KPbSnH (#156) | r2SCAN+rVV10 | enthalpy of formation: -0.18 eV per atom
AgBiP2S6 (#5) | HSE06 | enthalpy of formation: -0.32 eV per atom
Li4TeO5 (#2) | r2SCAN | enthalpy of formation: -1.91 eV per atom
LiSr2MnH6 (#164) | r2SCAN+rVV10 | enthalpy of formation: -0.52 eV per atom
BaLaF5 (#8) | r2SCAN | enthalpy of formation: -4.36 eV per atom
MgCuAl3Sb4 (#215) | r2SCAN+rVV10 | enthalpy of formation: -0.14 eV per atom
TiSe2 (#194) | HSE06+D3 | enthalpy of formation: -1.14 eV per atom
Li3AgAl4Te8 (#81) | r2SCAN | enthalpy of formation: -0.75 eV per atom
Al4Ge7Si2As3 (#115) | PBEsol | enthalpy of formation: -0.13 eV per atom
TiWTc2 (F-43m) | r2SCAN | enthalpy of formation: -0.16 eV per atom
CaPdH2 (P4/mmm) | PBEsol | enthalpy of formation: -0.62 eV per atom
RbVTeO6 (#5) | r2SCAN | enthalpy of formation: -1.87 eV per atom
TaPt (#123) | r2SCAN+rVV10 | enthalpy of formation: -0.70 eV per atom
Ni3Be2Zn (#123) | r2SCAN | enthalpy of formation: -0.39 eV per atom
Mg2PdIn2 (#123) | r2SCAN+rVV10 | enthalpy of formation: -0.35 eV per atom
CsScW2O8 (#164) | r2SCAN | enthalpy of formation: -2.71 eV per atom
KLi2TaS4 (#121) | r2SCAN+rVV10 | enthalpy of formation: -1.39 eV per atom
CeCl2F6 (#44) | r2SCAN+rVV10 | enthalpy of formation: -2.35 eV per atom
SrSn2Bi2 (P-3m1) | r2SCAN | enthalpy of formation: -0.30 eV per atom
LiTe7 (#221) | r2SCAN+rVV10 | enthalpy of formation: -0.18 eV per atom
AcBiTe (#129) | r2SCAN | enthalpy of formation: -1.44 eV per atom
Pa3Ir (#62) | r2SCAN | enthalpy of formation: -0.38 eV per atom
Mg2In (#189) | r2SCAN | enthalpy of formation: -0.13 eV per atom
BaAg2TiS4 (I-42m) | r2SCAN+rVV10 | enthalpy of formation: -1.25 eV per atom